- CoO2 in Fd-3m: r2SCAN+U magnetic moment 0.00 μB per atom